{"compound": "Ba-Rh-Au-Ga compound Ba8RhAu2Ga", "space_group": "Cmmm", "method": "r²SCAN", "principal EFG component Vzz at the Rh site [×10²¹ V/m²]": -1.60, "EFG asymmetry (Rh)": 0.74, "principal EFG component Vzz at the Ga site [×10²¹ V/m²]": -6.05, "EFG asymmetry (Ga)": 1, "magnitude of the Ga quadrupole coupling constant [MHz]": 25.0, "highest Ga NQR frequency [MHz]": 14.4}
{"compound": "Ti-Rh-In compound Ti3Rh4In", "space_group": "Pmma", "method": "r²SCAN", "principal EFG component Vzz at the In site [×10²¹ V/m²]": -1.72, "EFG asymmetry (In)": 0.57, "magnitude of the In quadrupole coupling constant [MHz]": 32.2, "highest In NQR frequency [MHz]": 5.21}